First-principles data

Task: estimate the HSE06+SOC result for electrons in CaHfGeO5 [C2/c].
Answer: highest power factor normalised by the relaxation time at 300 K 2.7 ×10¹⁰ W/(m K² s), highest power factor normalised by the relaxation time at 600 K 7.5 ×10¹⁰ W/(m K² s) and highest power factor normalised by the relaxation time at 900 K 13 ×10¹⁰ W/(m K² s)

Task: estimate the r²SCAN result for tetragonal BaWO4 (at 600 K).
Answer: cubic force at classical thermal amplitudes (% of harmonic) 21, percentage contribution of four-phonon processes to the scattering of heat-carrying phonons 18 and wave-like tunneling share of κL in percent 23

Q: What does r²SCAN give for KZn4Sb3O12 [R3]?
A: The average on-site harmonic force constant for potassium is 44 N/m, the average on-site harmonic force constant for zinc is 171 N/m, the average on-site harmonic force constant for antimony is 583 N/m and the average on-site harmonic force constant for oxygen is 231 N/m.

Q: What does r²SCAN+rVV10 and r²SCAN give for CrO3 [Ama2]?
A: The Fröhlich polaron constant α of conduction electrons is 2.73, the hole–LO-phonon Fröhlich coupling αh is 2.02, the binding energy of the hole polaron is 199 meV, the hole effective mass including the polaron correction is 4.6 m₀ and the mean polar LO phonon energy is 94 meV.

Task: estimate the r²SCAN result for La3CuO2S3 [Pnma] (at 600 K).
Answer: phonon thermal conductivity in the a direction inside one 100 nm grain 1.2 W/m·K, lattice thermal conductivity along the b axis within a single 100 nm grain 1.9 W/m·K and lattice contribution to the thermal conductivity along c within one grain of size 100 nm 0.86 W/m·K

Q: What does HSE06+SOC give for valence-band holes in RuSi2 [Cmce]?
A: The thermoelectric power (TEP) at 600 K with doping of 1e+18 per cubic centimetre is 379 μV/K, the thermoelectric power (TEP) at 600 K with doping of 1e+19 per cubic centimetre is 195 μV/K, the thermoelectric power (TEP) at 600 K with doping of 1e+20 per cubic centimetre is 105 μV/K and the thermoelectric power (TEP) at 600 K with doping of 1e+21 per cubic centimetre is 82 μV/K.

Q: What does r²SCAN give for AuGeSiP3 [Cm] (at 600 K)?
A: The median free path ℓ of the phonons that carry heat is 56 nm, the median group velocity of heat-carrying phonons is 2.7 km s⁻¹ and the median lifetime of the phonons responsible for heat conduction is 21 ps.

Task: estimate the r²SCAN result for half-Heusler ZrPdSn (remark: signs depend on the cell's orientation).
Answer: SHG tensor component d14 -150 pm/V

Q: What does r²SCAN+rVV10 and r²SCAN give for Ba4Ag4Si2Te9 [Pbam]?
A: The mean polar LO phonon energy is 14 meV.

Task: estimate the r²SCAN+rVV10 result for Rb2Ba6Sb5HO [I4/mcm] (at 300 K).
Answer: lattice thermal conductivity 0.90 W/m·K, lattice contribution to thermal conductivity in the isotopically pure limit 0.90 W/m·K, lattice thermal conductivity κL for 100 nm grains 0.72 W/m·K, lattice thermal diffusivity 0.83 mm²/s, volumetric heat capacity at constant volume 1.08 MJ/(m³ K) and anharmonic linewidth/frequency (heat-capacity-weighted, %) 2.7

Task: estimate the r²SCAN+SOC result for BaCuScSe3 [Cmcm] (remark: The undoped crystal's own electrons and holes change the coefficient by 10 μV/K or more up to 10¹⁸ per cm³ at 900 K, and the second set's often at heavier doping and lower temperature too. Those values hang on the gap, and on giving electrons and holes the same relaxation time. r2SCAN usually makes a gap too narrow. HSE06 gives these bands a gap of 1.37 eV).
Answer: undoped electrical conductivity over relaxation time along the a axis at 600 K 0.0023 ×10¹⁸ per Ω m s, undoped electrical conductivity over relaxation time along the a axis at 900 K 0.063 ×10¹⁸ per Ω m s, intrinsic σ/τ along b at 600 K 0.00066 ×10¹⁸ per Ω m s, intrinsic σ/τ along b at 900 K 0.017 ×10¹⁸ per Ω m s, intrinsic c-axis conductivity normalised by the relaxation time τ at 600 K 0.00095 ×10¹⁸ per Ω m s and intrinsic c-axis conductivity normalised by the relaxation time τ at 900 K 0.026 ×10¹⁸ per Ω m s

Task: estimate the r²SCAN result for CeHf7O16 [P1] (remark: signs depend on the cell's orientation).
Answer: piezo constant e21 -1.34 C/m2, piezo constant e22 -1.04 C/m2, piezo constant e23 -1.67 C/m2, piezo constant e24 0.14 C/m2, piezo constant e25 0.10 C/m2 and piezo constant e26 0.12 C/m2